Simulation summary

compound; space group; system; theory; remark; formation energy ΔEf with the Fermi level at the center of the bandgap [eV]
ordered Mg0.5Hg0.5SiP2; I-4; Li incorporated on the Hg sublattice (Li_Hg), optimal growth conditions for forming the defect; r2SCAN with HSE06 band edges; -; 0.30
CdCu2GeSe3S; Cm; Li incorporated on the Cd sublattice (Li_Cd), optimal growth conditions for forming the defect; r2SCAN with HSE06 band edges; -; 0.18
ordered In0.5Al0.5N; Pna2_1; Al interstitial (Al_i), host decomposition products as atomic reservoirs; r2SCAN with HSE06 band edges; further charges may be stable; 4.40
Sc2CF2; P-3m1; N incorporated on the C sublattice (N_C), optimal growth conditions for forming the defect; r2SCAN+rVV10 with HSE06 band edges; further charges may be stable; -0.84
Na2LuMoO8P; Ibca; N incorporated on the O sublattice (N_O), 16f position, fractional coordinates 0.04, 0.13, 0.77, synthesis conditions most favouring the defect; r2SCAN with HSE06 band edges; further charges may be stable; 2.67
Ag₂In₂Se₃S; C2, #5; substitutional Pr on the Ag site, in the growth that favours it most; r2SCAN+rVV10 with HSE06 band edges; further charges may be stable; 2.00
Sr6SeS5; C2/m; antisite S on the Se sublattice (S_Se), optimal growth conditions for forming the defect; r2SCAN+rVV10 with HSE06 band edges; -; -0.03
ordered AlSb0.75As0.25; P-43m; O incorporated on the As sublattice (O_As), optimal growth conditions for forming the defect; r2SCAN+rVV10 with HSE06 band edges; further charges may be stable; 3.33